| Compound | Space group | System | Functional | Remark | Surface energy σ [J m-2] | experimental value |
|---|---|---|---|---|---|---|
| AgCuIn2S4 | I-4 | (100) surface, 5.6 Å film | PBE+D3(BJ) | doubtful: it includes the strain energy of another functional's geometry | 1.0 | - |
| Ge2SiC | P3m1 | (11-20) surface, 8.8 Å film | r²SCAN | - | 0.7 | - |
| alpha-GeTe | - | (11-20) face, 10.6 Å thick film | GGA-PBEsol | doubtful: it includes the strain energy of another functional's geometry | 0.4 | - |
| Ag2Cu3Al5 | C2/m | (010) surface, 6.2 Å film | PBE+D3(BJ) | doubtful: it includes the strain energy of another functional's geometry | 1.6 | - |
| Cu3Au-type CdPt$_3$ | - | (111) face, 11.5 Å thick film | r²SCAN+rVV10 | doubtful: it includes the strain energy of another functional's geometry | 1.7 | - |
| MnPtSb | F-43m | (110) surface, 10.9 Å film | GGA-PBEsol | - | 1.2 | - |
| CaGaGeH | P3m1, No. 156 | (11-20) face, 4.2 Å thick film | revPBE | doubtful: it includes the strain energy of another functional's geometry | 0.6 | - |
| CoCu$_3$Sn$_4$ | P-3m1, No. 164 | (10-10) face, 7.0 Å thick film | GGA-PBE | doubtful: it includes the strain energy of another functional's geometry | 1.1 | - |
| chalcopyrite-type P$_2$SiZn | - | (110) face, 9.5 Å thick film | LDA | doubtful: it includes the strain energy of another functional's geometry | 1.1 | - |
| trigonal Te | P3$_1$21, No. 152 | (0001) face, 10.0 Å thick film | r²SCAN | doubtful: it includes the strain energy of another functional's geometry | 0.4 | - |
| AgAl | R-3m, No. 166 | (11-20) face, 8.7 Å thick film | EAM (force field) | - | 1.1 | - |
| AsGaInSb | Pmm2, No. 25 | (010) face, 11.0 Å thick film | SevenNet-l3i5+D3(BJ) (machine-learned potential) | - | 0.6 | - |
| hcp Zr | - | (0001) face, 10.3 Å thick film | GGA-PBE | - | 1.6 | Zr (α (hcp), P63/mmc): mean surface energy 1.9 J/m² |
| B3N2P | P3m1 | (11-20) surface, 8.3 Å film | GGA-PBE | doubtful: it includes the strain energy of another functional's geometry | 0.3 | - |
| HfO$_6$RuSr$_2$ | I4/m, No. 87 | (100) face, 11.2 Å thick film | GGA-PBEsol | doubtful | 1.3 | - |
| cubic Si$_2$Sr | - | (001) face, 8.2 Å thick film | r²SCAN | - | 0.9 | - |
| Al2Ru | Fm-3m | (110) surface, 12.2 Å film | LDA | - | 1.7 | - |
| Ba2Si | Fm-3m | (111) surface, 4.6 Å film | r²SCAN | - | 0.3 | - |
| thortveitite (Sc2Si2O7) | C2/m | (110) surface, 10.2 Å film | rigid-ion Morse (force field) | - | 1.2 | - |
| CoSn$_2$ | I4/mcm, No. 140 | (101) face, 6.1 Å thick film | r²SCAN+rVV10 | - | 1.0 | - |
| CoNi2Si6 | P-3m1 | (10-10) surface, 13.2 Å film | GGA-PBE | - | 1.5 | - |
| InGaO3 | R-3 | (0001) surface, 14.1 Å film | GGA-PBE | doubtful: it includes the strain energy of another functional's geometry | 1.1 | - |
| AsGaNi$_2$ | Pmn2$_1$, No. 31 | (100) face, 3.5 Å thick film | GGA-PBEsol | doubtful: it includes the strain energy of another functional's geometry | 1.3 | - |
| SnTi$_3$ | Cmcm, No. 63 | (001) face, 7.1 Å thick film | PW91 | doubtful: it includes the strain energy of another functional's geometry | 1.7 | - |